HSE06+D3 gives ordered GaSe0.5S0.5 (R3m, no. 160) (R3m order with 33% unlike pairs) a ρ of 4.401 g/cm3 and an average nearest-neighbour interatomic distance of 2.397 angstrom.
hybrid DFT (HSE06) gives PbPtO3 (Cmcm, no. 63) a ρ of 11.43 g/cm3, an average nearest-neighbour interatomic distance of 2.101 angstrom, a cell parameter a of 3.200 angstrom, a b lattice parameter of 10.87 angstrom, a c-axis lattice parameter of 7.522 angstrom and an average Pb-site bond length (8 nearest neighbors) of 2.636 angstrom.
DFT (r2SCAN) predicts that V5Tl (Cmmm, no. 65) has a ρ of 8.672 g/cm3, an average nearest-neighbour interatomic distance of 2.511 angstrom, a cell parameter a of 4.469 angstrom, a b lattice parameter of 12.46 angstrom, a c-axis lattice parameter of 3.158 angstrom and an average Tl-site bond length (14 nearest neighbors) of 2.902 angstrom.
DFT (r2SCAN) predicts that Sr3Ni (P6322) has a ρ of 3.245 g/cm3, an average nearest-neighbour interatomic distance of 2.982 angstrom, a cell parameter a of 7.343 angstrom, a c-axis lattice parameter of 7.046 angstrom and an average Ni-site bond length (6 nearest neighbors) of 2.982 angstrom.
HSE06+D3 predicts that LuInCl2Br4 (C2, no. 5) has a ρ of 4.318 g/cm3, an average nearest-neighbour interatomic distance of 2.625 angstrom, a cell parameter a of 6.889 angstrom, a b lattice parameter of 11.63 angstrom, a c-axis lattice parameter of 6.887 angstrom and a β angle of the conventional unit cell of 108.5 degrees.
DFT-PBEsol predicts that CeCdPO (R-3m, no. 166) has a ρ of 6.620 g/cm3, an average nearest-neighbour interatomic distance of 2.399 angstrom, a cell parameter a of 4.069 angstrom, a c-axis lattice parameter of 31.45 angstrom and an average Cd-site bond length (4 nearest neighbors) of 2.619 angstrom.
DFT (r2SCAN) predicts that Mg2HfZrIr2Ga2 (P-4m2) has a ρ of 10.30 g/cm3, an average nearest-neighbour interatomic distance of 2.793 angstrom, a cell parameter a of 4.498 angstrom, a c-axis lattice parameter of 6.709 angstrom and an average Ir-site bond length (14 nearest neighbors) of 2.991 angstrom.
hybrid DFT (HSE06) gives BiScCl6 (R-3, no. 148) a ρ of 3.541 g/cm3, an average nearest-neighbour interatomic distance of 2.528 angstrom, a cell parameter a of 6.519 angstrom, a c-axis lattice parameter of 17.84 angstrom and an average Sc-site bond length (6 nearest neighbors) of 2.500 angstrom.
DFT (r2SCAN) predicts that Hf2Ti2Hg2AlGa (Pmm2, no. 25) has a ρ of 10.84 g/cm3, an average nearest-neighbour interatomic distance of 2.846 angstrom, a cell parameter a of 2.972 angstrom, a b lattice parameter of 11.81 angstrom, a c-axis lattice parameter of 8.297 angstrom and an average Hg-site bond length (12 nearest neighbors) of 3.019 angstrom.
DFT (r2SCAN) gives Ta8Sb (I4/mmm, no. 139) a ρ of 15.73 g/cm3, an average nearest-neighbour interatomic distance of 2.850 angstrom, a cell parameter a of 9.807 angstrom, a c-axis lattice parameter of 3.444 angstrom and an average Sb-site bond length (14 nearest neighbors) of 3.096 angstrom.
Experimentally, unstrained GaN (zincblende, wurtzite) has a density of 6.1 g/cm³ (300 K). hybrid DFT (HSE06) gives rock salt gallium mononitride (Fm-3m, no. 225) (-0.75% biaxial strain in the (110) plane) a ρ of 7.545 g/cm3, an average nearest-neighbour interatomic distance of 2.089 angstrom, a minimum distance from Ga to its nearest neighbors of 2.089 angstrom, a longest Ga–neighbour distance in the first coordination sphere of 2.100 angstrom and a strain perpendicular to the (110) plane of 0.349 %.
DFT-PBEsol predicts that Y2AuCd (Fm-3m, no. 225) has a ρ of 8.587 g/cm3, an average nearest-neighbour interatomic distance of 3.128 angstrom, a cell parameter a of 7.223 angstrom and an average Cd-site bond length (8 nearest neighbors) of 3.128 angstrom.
DFT (r2SCAN) gives Ti4TaC5 (I4/m, no. 87) a ρ of 6.942 g/cm3, an average nearest-neighbour interatomic distance of 2.164 angstrom, a cell parameter a of 6.889 angstrom, a c-axis lattice parameter of 4.360 angstrom and an average Ti-site bond length (6 nearest neighbors) of 2.177 angstrom.
DFT (r2SCAN) gives CeNi2P2 (I4/mmm) (+1.6% biaxial strain in the (100) plane) a ρ of 7.200 g/cm3, an average nearest-neighbour interatomic distance of 2.422 angstrom, a minimum distance from P to its nearest neighbors of 2.268 angstrom and a strain perpendicular to the (100) plane of -1.070 %.
DFT (r2SCAN) gives Sc2MnAlO6 (R3, no. 146) a ρ of 4.293 g/cm3, an average nearest-neighbour interatomic distance of 1.955 angstrom, a cell parameter a of 5.143 angstrom, a c-axis lattice parameter of 13.57 angstrom and an average Mn-site bond length (6 nearest neighbors) of 2.031 angstrom.
DFT (r2SCAN) gives Zn3Cd5Se4Te4 (Cm) a ρ of 5.576 g/cm3, an average nearest-neighbour interatomic distance of 2.587 angstrom, a cell parameter a of 15.13 angstrom, a b lattice parameter of 8.704 angstrom, a c-axis lattice parameter of 7.168 angstrom and a β angle of the conventional unit cell of 90.00 degrees.
DFT (r2SCAN) predicts that Pd4In3Sn3 (P-1) has a ρ of 9.127 g/cm3, an average nearest-neighbour interatomic distance of 2.748 angstrom, a cell parameter a of 5.622 angstrom, a b lattice parameter of 7.970 angstrom and a c-axis lattice parameter of 9.145 angstrom.
DFT (r2SCAN) predicts that CaSbO3 (R-3, no. 148) has a ρ of 5.106 g/cm3, an average nearest-neighbour interatomic distance of 2.094 angstrom, a cell parameter a of 5.820 angstrom, a c-axis lattice parameter of 13.96 angstrom and an average Sb-site bond length (6 nearest neighbors) of 2.136 angstrom.
DFT (r2SCAN) gives BiNi8CuSn2 (P3m1) a ρ of 10.37 g/cm3, an average nearest-neighbour interatomic distance of 2.532 angstrom, a cell parameter a of 4.192 angstrom, a c-axis lattice parameter of 10.31 angstrom and an average Bi-site bond length (8 nearest neighbors) of 2.583 angstrom.
HSE06+D3 predicts that C12H4F4Cl2Se2 (P-1, no. 2) has a ρ of 2.239 g/cm3, an average nearest-neighbour interatomic distance of 1.336 angstrom, a cell parameter a of 6.107 angstrom, a b lattice parameter of 7.418 angstrom, a c-axis lattice parameter of 7.986 angstrom and a mean radius of the first coordination shell around the selenium site of 1.907 angstrom.
DFT (r2SCAN) predicts that Y3RuSn3Ge2 (P-62m, no. 189) has a ρ of 7.149 g/cm3, an average nearest-neighbour interatomic distance of 2.884 angstrom, a cell parameter a of 7.445 angstrom, a c-axis lattice parameter of 4.206 angstrom and an average Sn-site bond length (6 nearest neighbors) of 2.918 angstrom.
DFT (r2SCAN) gives Hf8NiCo3 (P4/mmm) a ρ of 12.93 g/cm3, an average nearest-neighbour interatomic distance of 2.754 angstrom, a cell parameter a of 3.168 angstrom, a c-axis lattice parameter of 21.30 angstrom and an average Co-site bond length (12 nearest neighbors) of 2.895 angstrom.
r2SCAN+D3(BJ) gives TlOI (Pmmn, no. 59) a ρ of 7.387 g/cm3, an average nearest-neighbour interatomic distance of 2.463 angstrom, a cell parameter a of 3.970 angstrom, a b lattice parameter of 4.149 angstrom, a c-axis lattice parameter of 9.480 angstrom and an average I-site bond length (2 nearest neighbors) of 2.945 angstrom.
In the lab, SrNbO3 (Pm-3m) shows a = 4.023 Å (cubic perovskite). DFT (r2SCAN) gives cubic perovskite SrNbO3 a ρ of 5.760 g/cm3, an average nearest-neighbour interatomic distance of 2.187 angstrom, a cell parameter a of 4.039 angstrom and an average Nb-site bond length (6 nearest neighbors) of 2.019 angstrom.
DFT (r2SCAN) gives AlIn2N2P (P3m1, no. 156) a ρ of 5.258 g/cm3, an average nearest-neighbour interatomic distance of 2.103 angstrom, a cell parameter a of 3.560 angstrom and a c-axis lattice parameter of 9.079 angstrom.
In experiments on LaFeO3 (perovskite, Pnma), the density is 6.631 g/cm³ (from unit-cell volume). DFT (r2SCAN) predicts that cubic perovskite lanthanum iron oxide has a ρ of 6.834 g/cm3, an average nearest-neighbour interatomic distance of 2.108 angstrom, a cell parameter a of 3.893 angstrom and a shortest Fe nearest-neighbor distance of 1.946 angstrom.
DFT (r2SCAN) gives Zr4FeNiBi2 (Pm, no. 6) a ρ of 8.907 g/cm3, an average nearest-neighbour interatomic distance of 2.632 angstrom, a cell parameter a of 5.834 angstrom, a b lattice parameter of 3.819 angstrom, a c-axis lattice parameter of 7.853 angstrom and a β angle of the conventional unit cell of 107.0 degrees.
DFT (r2SCAN) gives Co3Cu2AgSb6 (R-3, no. 148) a ρ of 8.501 g/cm3, an average nearest-neighbour interatomic distance of 2.563 angstrom, a cell parameter a of 6.988 angstrom, a c-axis lattice parameter of 15.83 angstrom and an average Cu-site bond length (8 nearest neighbors) of 2.724 angstrom.
DFT-PBEsol predicts that FeAlSi (C2/m, no. 12) has a ρ of 4.564 g/cm3, an average nearest-neighbour interatomic distance of 2.362 angstrom, a cell parameter a of 6.950 angstrom, a b lattice parameter of 3.887 angstrom, a c-axis lattice parameter of 6.845 angstrom and a β angle of the conventional unit cell of 119.2 degrees.
As measured, unstrained NaCl (halite, Fm-3m) has a density of 2.2 g/cm³. DFT-PBEsol predicts that common salt (NaCl) (+0.75% biaxial strain in the (110) plane) has a ρ of 2.177 g/cm3, an average nearest-neighbour interatomic distance of 2.808 angstrom, a minimum distance from Na to its nearest neighbors of 2.808 angstrom, a longest Na–neighbour distance in the first coordination sphere of 2.826 angstrom and a strain perpendicular to the (110) plane of -0.530 %.
hybrid DFT (HSE06) predicts that CsRb2TcO4 (I-4, no. 82) has a ρ of 4.199 g/cm3, an average nearest-neighbour interatomic distance of 2.201 angstrom, a cell parameter a of 6.420 angstrom and a c-axis lattice parameter of 8.938 angstrom.
DFT (r2SCAN) gives LaLuO3 (R-3c) a ρ of 8.113 g/cm3, an average nearest-neighbour interatomic distance of 2.226 angstrom, a cell parameter a of 5.971 angstrom, a c-axis lattice parameter of 14.39 angstrom and an average La-site bond length (3 nearest neighbors) of 2.323 angstrom.